NaLiB4O7 (Fdd2): theory against experiment

### Density
| source | value | notes |
|---|---|---|
| expt. | 2.563 g/cm³ | calculated from X-ray cell, X-ray diffraction |
| r²SCAN | 2.57 g/cm³ | calculated |